crystal, symmetry, system, method, remark, specific surface energy [J m-2]
Ag2Zn8Ga, C2/m, "(001) surface, 6.3 Å film", GGA-PBEsol, -, 1.08
TiRh8, I4/mmm, "(110) surface, 5.7 Å film", HSE06 hybrid DFT, doubtful: it includes the strain energy of another functional's geometry, 2.37
Rh4Ni5(100), I4/mmm, 15.5 Å thick film, r2SCAN meta-GGA, -, 2.50
YPo(001), Fm-3m, 12.5 Å thick film, GGA-PBEsol, -, 0.12
Mo2CrRuN4(11-20), P3m1, 4.2 Å thick film, r2SCAN meta-GGA, -, 2.25
CaZnGe, P63/mmc, "(11-20) surface, 4.2 Å film", SevenNet-0 (machine-learned potential), -, 0.86
BeZnS2(110), I-42d, 5.4 Å thick film, GGA-PBEsol, -, 0.67
ordered Cd0.8Zn0.2Se(11-20), R3m, 6.3 Å thick film, r2SCAN meta-GGA, -, 0.38